Calculations on the aqueous cleavage of the Si-H bond of Si(SiH3)(PH2)(OH)-H (a cluster model of silicon with phosphorus) by water (associative pathway in pure water, 3 extra explicit H2O) with r2SCAN-D4/SMD//B3LYP-D4 (remark: this method missed its lab check; in ωB97M-V/SMD it lies below a neighboring minimum, so is no barrier from that side) yield a Gibbs activation energy ΔG‡ of TS1 measured from the separate reactants (2 H transfers with formation of the Si-O bond, 25 °C) of 65.2 kJ/mol.
Calculations on the oxidation of the Ge–H bond in the SiGe cluster model Ge(SiH₃)₂F–H by HO₂⁻ in water (3 additional explicit water molecules, 1 M etchant, stepwise oxidation) with ωB97M-V/SMD//B3LYP-D4 (remark: this method missed its lab check; no saddle was found, so a constrained structure stands in for it) yield an activation free energy from the separated reactants to the first transition state (Ge–O bond formation) at 25 °C of 13.1 kJ/mol.
Calculations on Si–Si bond scission in SiH(GeH₃)₂-SiH₃ (SiGe cluster model) by aqueous F⁻ (3 added explicit waters, c(etchant) = 1 mol/L, along the associative path) with ωB97M-V/C-PCM//B3LYP-D4 (remark: this method missed its lab check; the vibrations don't confirm a saddle) yield an activation free energy from the separated reactants to the first transition state (Si–F bond formation) at 25 °C of 48.0 kJ/mol.
With ωB97M-V/C-PCM//B3LYP-D4, we obtain for the aqueous oxidation of the Si-Si bond of SiH2-SiH2 in the ring SiH2(SiH2)3 (a cluster model of amorphous silicon) by peracetic acid (3 further explicit waters, etchant at 1 mol/L, multistep oxidation) (remark: this method missed its lab check; in ωB97M-V/SMD it lies below a neighboring minimum, so is no barrier from that side) a Gibbs activation energy ΔG‡ of TS1 measured from the separate reactants (2 H transfers with formation of the Si-O bond, 25 °C) of 85.2 kJ/mol.